| Compound | Symmetry | System | Theory | Remark | Result |
|---|---|---|---|---|---|
| rearranged form of amorphous Al2O3 with F, then modified (O replaced by 2 F: 0.9 per nm²) | - | recoil ejection of AlF2 from the surface, individual trajectory after a 15.64 eV surface-normal kick toward the vacuum on AlF2 as a whole, linked to the slab by 2 Al–O bonds, its Al located 1.32 Å below the uppermost atom, 1.11 nm² cell at 0 K | r2SCAN molecular dynamics | a learned potential made the glass | magnetization integrated over the atomic spheres of the AlF2 at 67.79 fs 0.00 Bohr magnetons; magnetization integrated over the atomic spheres of the AlF2 at 86.89 fs 0.00 Bohr magnetons; magnetization integrated over the atomic spheres of the AlF2 at 113.53 fs 0.15 Bohr magnetons |
| non-crystalline In–Ga–Zn oxide with [In]:[Ga]:[Zn] = 2:1:3 | - | O atom (neighbours Zn at 1.90 Å (which has 4 O), Zn at 1.95 Å (4 O), Zn at 1.96 Å (4 O), In at 2.16 Å (6 O); 2.7 Å from the defect) at an O vacancy holding one H (charge -1; as H on metal; the missing O was bonded to 2 In, 1 Ga and 1 Zn; nearest metals In at 1.8 Å, In at 2.2 Å, Ga at 2.4 Å, Zn at 2.8 Å and Zn at 3.4 Å) | HSE06 on r2SCAN geometries | such values missed their lab check; a learned potential made the glass; it may ionize in a larger cell; metals trap two of the electrons, and in HSE06 such forms are almost never as stable as charge +1; includes a lasting rearrangement of the glass | ¹⁷O C_Q 1.58 MHz; asymmetry η_Q of the quadrupole coupling tensor 0.38 |
| amorphous Si3N4 terminated with 4.3 F and 4.3 NH per nm² | - | surface Si atom (bonded to 3 N, and to O of the adsorbate; 2.1 Å below the adsorbate-free surface's top heavy atom) beside reacted O2 (split into O (on N) and O (on Si)), adsorbed at an areal density of 0.86/nm² | HSE06 ΔSCF on r2SCAN+rVV10 geometries | its lab check passed, but had no case like this; one small patch, and a learned potential made the glass; the surface is metastable, as it has a lower form; other products may be lower | Si 2p3/2 binding energy (referenced to the vacuum level of the adsorbate-free surface, calibrated to one measured line) 106.79 eV; Si 2p3/2 BE shift from the substrate signal -0.30 eV |
| adsorbate-free Si(001)-2×1 with SB steps in the rebonded configuration | - | reaction Ge2H6(g) → Ge2H5* + H* (dissociative adsorption) at the two atoms of the upper terrace's last dimer (bare Si and bare Si), cell cross-section 4.73 nm² parallel to the surface | transition-state theory on rev-vdW-DF2//r2SCAN+rVV10 | r2SCAN+rVV10 missed its lab check on barriers; the steps were kept buckled, though a level form with spins is lower in some methods | log₁₀ of the rate of crossing the barrier from the gas, per free site, in s⁻¹, at p = 1 Torr and T = 400 °C 2.7; log₁₀ of the rate of crossing the barrier from the gas, per free site, in s⁻¹, at p = 1 Torr and T = 600 °C 2.4; log₁₀ of the rate of crossing the barrier from the gas, per free site, in s⁻¹, at p = 1 Torr and T = 800 °C 2.3; log₁₀ of the rate of crossing the barrier from the gas, per free site, in s⁻¹, at p = 1 Torr and T = 1000 °C 2.2; log10 k (s⁻¹) for barrier crossing from the adsorbed state, 400 °C 8.6; log10 k (s⁻¹) for barrier crossing from the adsorbed state, 600 °C 9.4 |
| substitutional Ta at a site 2.5 Å below the Mo(111) surface | - | - | RPBE on rescaled rev-vdW-DF2 geometries | the same calculation in rev-vdW-DF2 missed its lab check on pure metals | substitutional energy of Ta at the Mo site (μ_Ta and μ_Mo from the pure solids) -0.30 eV; ΔE_seg (this site minus the equivalent site at 5.2 Å depth) 0.06 eV |
| monoclinic Ga2O3 | - | Ga vacancy defect (Vac_Ga), charge +1, spin 1, on the Ga site with 4 O at a mean 1.84 Å, about C1 symmetry, nucleus: O with 1 O at 1.31 Å and 1 Ga at 2.17 Å, 6.62 Å from the atom with the most spin | r2SCAN on HSE06 geometries | a lower, rearranged state exists; the state is in doubt | ¹⁷O quadrupolar coupling constant C_Q 15.5 MHz; Voronoi atomic spin population ρ 0.561 electrons |
| monoclinic As2Se3 | P2_1/c | substitutional Bi impurity at the Se site (Bi_Se), 4e Wyckoff site, 2 As neighbours, mean distance 2.45 Å | r2SCAN+rVV10 with HSE06 band edges | this method missed its lab check | lowest stable charge state -1 e |
| H3O⁺-assisted cleavage of the Y–O bond by HF in water for the Y(OH)2(H2O)-OY(OH)2(H2O) cluster model of Y2O3 | - | 3 additional H2O treated explicitly, pre-associated etchant at 1 mol dm⁻³, initial addition of the new group to the metal as an alternative to the lowest route found | PBE0-D3(BJ)/SMD//B3LYP-D4 | this method missed its lab check; the metal has fewer neighbors than in many solids, so may react far more easily than its film; the metal may hold too few waters; ωB97M-V's barriers on metals are below measured ones; forms with a further bridge, which can be much lower, were left out | activation free energy at 25 °C (largest rise from the reactants or any earlier minimum) 43.4 kJ/mol |
| monoclinic HfO2 | P21/c | Lu on Hf's site next to Ti on Hf's site, charge 0, spin 1/2, about C1 symmetry, nucleus: Lu with 7 O at 2.14 to 2.33 Å, part of the defect, 3.91 Å from the atom with the most spin | r2SCAN on HSE06 geometries | - | Voronoi atomic spin population ρ 0.002 electrons |
| non-crystalline In–Ga–Zn oxide with [In]:[Ga]:[Zn] = 5:1:3 | - | O atom (bonded to 4 In at 2.09 to 2.29 Å) (the higher in coupling of 2 such), pristine, quenched model 6 | r2SCAN | such values missed their lab check; a learned potential made the glass | ¹⁷O C_Q 2.35 MHz; asymmetry η_Q of the quadrupole coupling tensor 0.42 |
| EtOH adsorbed on α-quartz SiO2(10-10) with 7.6 vicinal silanols per nm² | - | undissociated, 0.76 molecules/nm² | RPBE-D3//r2SCAN+rVV10 | the same calculation in r2SCAN+rVV10 missed its lab check | binding energy to the surface (negative if bound) -0.67 eV |
| V_O + H near the interface of a-HfO2 on a-Al2O3 | - | within non-crystalline HfO2, 1.9 Å from interface no. 1 | r2SCAN | one site in one model; the defect moves or rebonds away from this site; a lower structure may be missing; the passivant doesn't stay bonded at the defect; a nearby site is lower; a lower state of another sort isn't counted; includes a wider rearrangement of the stack; not checked against measurements | H binding energy relative to interstitial H 5.8 Å into a-HfO2, positive if bound, E_F at the VBM of a-HfO2 -1.79 eV |
| c-BN | - | interstitial Pt atom (Pt_i) | DD-RSH-CAM | a lower state may be missing; the guest may have taken a host atom's site; not converged with the cell's size; spin-orbit coupling matters here, and is left out; less sure for a partly filled d or f shell; this method missed its lab check | (2+/1+) thermodynamic transition level above the valence band edge 2.27 eV; (2+/1+) thermodynamic transition level below the conduction band edge 4.27 eV; (1+/0) thermodynamic transition level above the valence band edge 3.14 eV; (1+/0) thermodynamic transition level below the conduction band edge 3.40 eV; (0/1-) thermodynamic transition level above the valence band edge 4.11 eV; (0/1-) thermodynamic transition level below the conduction band edge 2.43 eV |
| Ta2N | P-3m1 | free-standing 1.78 nm thick (10-10) film, 20 atomic layers, both faces Ta-terminated and cut 0.89 Å above the next Ta layer, 300 K, current along [0001] | PBEsol + non-self-consistent spin-orbit coupling on rescaled r2SCAN geometries | not checked against measurements; functionals differ widely on its moments | ballistic conductance divided by width (G_b/W) 14.5 G₀/nm; area-normalized ballistic conductance 0.637 ×10¹⁵ S/m²; specific ballistic conductance (G/A) divided by its bulk value 0.742; conductivity normalised by its bulk value at the same constant τ 0.392 |
| NTi2 | P4_2/mnm | bound I–vacancy pair, with the vacancy on the Ti site,, I at Ti vacancy, 8 Ti and 2 N neighbours, host N displaced off lattice sites, vacancy formation included, I2 gas and elemental Ti references | r2SCAN+rVV10 on rescaled r2SCAN geometries | not checked against measurements | solution energy E_sol excluding zero-point energy 5.03 eV; ZPE-corrected solution energy (ZPE from r2SCAN) 5.05 eV |
| amorphous In-Ga oxide (In:Ga = 2:1) | - | H atom (of a hydroxyl; nearest O at 1.003 and 1.64 Å; its O has Ga at 1.89 Å (which has 4 O), In at 2.33 Å (6 O), In at 2.35 Å (6 O)) at interstitial H (charge +1; as a hydroxyl; nearest metals Ga at 2.3 Å, In at 2.4 Å, Ga at 2.6 Å, In at 3.0 Å and In at 3.4 Å) | r2SCAN | such values missed their lab check, which had only other elements; a learned potential made the glass | ²H quadrupolar coupling constant (C_Q) 0.190 MHz; asymmetry η_Q of the quadrupole coupling tensor 0.16 |
| PtAl | P213 | free-standing 1.22 nm thick (100) film, 10 atomic layers, both faces Al/Pt-terminated and cut 0.92 Å above the next Al/Pt layer, with 4.2 Cl atoms/nm² adsorbed in an ordered layer on the top face, 300 K, current along the more conductive in-plane <100> axis, by projection on atomic spheres | r2SCAN | - | relative contribution of adsorbed chlorine to the ballistic conductance 2.1 %; proportion of the total ballistic conductance G_bal on the Al and Pt atoms of plane 1 from the top 11.1 %; proportion of the total ballistic conductance G_bal on the Al and Pt atoms of plane 2 from the top 12.7 %; proportion of the total ballistic conductance G_bal on the Al and Pt atoms of plane 3 from the top 9.3 %; proportion of the total ballistic conductance G_bal on the Al and Pt atoms of plane 4 from the top 8.8 %; proportion of the total ballistic conductance G_bal on the Al and Pt atoms of plane 5 from the top 7.9 % |
| NTi | Fm-3m | interstitial In atom (In_i) | optB86b-vdW on r2SCAN geometries | not checked against measurements; it pushes an atom of Ti off its site | solution energy of In relative to bulk In 14.38 eV |
| GaN | - | complex of a Ga vacancy defect and a substitutional Sn impurity at the Ga site (Vac_Ga–Sn_Ga), charge 0, spin 1, about Cs symmetry, nucleus: N with 2 Ga at 1.88 Å and 1 Sn at 1.98 Å, 3.39 Å from the atom with the most spin | r2SCAN on HSE06 geometries | in a test radical the isotropic part was over 25% off the all-electron value | isotropic part of the nitrogen-14 hyperfine tensor 3.36 MHz; ¹⁴N anisotropic hyperfine constant b (A∥ = a + 2b) 1.08 MHz |
| cubic O3Y2 | Ia-3 | complex of a substitutional Si impurity at the Y site and a substitutional F impurity at the O site (Si_Y–F_O), charge-state-specific ground-state geometry | HSE06 | the supercell may bias an open shell's anisotropy; not checked against measurements | defect level E(0/-1) − E_v, hydrostatic strain with ΔV/V₀ = -1.5% 5.198 eV; defect level E(0/-1) − E_v, hydrostatic strain with ΔV/V₀ = +1.5% 4.971 eV; charge transition level ε(0/-1) relative to the VBM at -2% biaxial strain in the (001) plane, most favorable defect orientation 5.157 eV; charge transition level ε(0/-1) relative to the VBM at +2% biaxial strain in the (001) plane, most favorable defect orientation 4.818 eV; thermodynamic transition level (0/-1) relative to the valence band maximum, uniaxial stress along [110] giving -1% strain, energetically preferred orientation 5.127 eV; thermodynamic transition level (0/-1) relative to the valence band maximum, uniaxial stress along [110] giving +1% strain, energetically preferred orientation 5.065 eV |
| non-crystalline In–Ga–Zn oxide with [In]:[Ga]:[Zn] = 1:4:1 | - | Ga atom (bonded to 4 O; 3.19 Å from the defect) at interstitial H (charge -1; as a hydroxyl; nearest metals Ga at 2.4 Å, Ga at 2.4 Å, Ga at 2.5 Å, In at 2.6 Å and Ga at 2.8 Å) | r2SCAN | such values missed their lab check; a learned potential made the glass; metals trap two of the electrons, and in HSE06 such forms are almost never as stable as charge +1; includes a lasting rearrangement of the glass | ⁷¹Ga quadrupolar coupling constant C_Q 19.0 MHz; asymmetry η_Q of the quadrupole coupling tensor 0.16 |
| zinc-blende GaAs | F-43m | Be on Ga's site next to a vacancy of As, charge -1, spin 1/2, about Cs symmetry | DD-PBE0 on HSE06 geometries | this charge is never the stable one | total net spin on arsenic atoms 0.35 electrons; total net spin on beryllium atoms 0.00 electrons; total net spin on gallium atoms 0.64 electrons |
| Si2H6* dissociation into SiH3SiH2* + H* on the Rh(211) surface at an acac coverage of 1.7 nm⁻² | - | 1.78 nm² cell, acac: acetylacetonate | RPBE//rev-vdW-DF2 | it may split as it lands; only an estimate, as no saddle converged; the reactant is unbound in this method, so this means little | barrier height from the adsorbed reactant to the transition state 2.17 eV |
| the gas-phase ligand exchange Ti(CH3)3F + Al(CH3)3 → Ti(CH3)4 + Al(CH3)2F | - | - | collision-limit rate theory on r2SCAN-D4//ωB97X-D3(BJ) | not checked against measurements; no saddle was found, and the real rate may be far lower | log10 of the upper-bound bimolecular rate constant in cm³/(molecule·s) at 100 °C (high-pressure limit) -14.1; log10 of the upper-bound bimolecular rate constant in cm³/(molecule·s) at 200 °C (high-pressure limit) -13.0; log10 of the upper-bound bimolecular rate constant in cm³/(molecule·s) at 300 °C (high-pressure limit) -12.3; log10 of the upper-bound bimolecular rate constant in cm³/(molecule·s) at 400 °C (high-pressure limit) -11.8 |